Rb2O2 (Immm); DFT-r2SCAN; optical dielectric constant calculated with r2SCAN: 2.57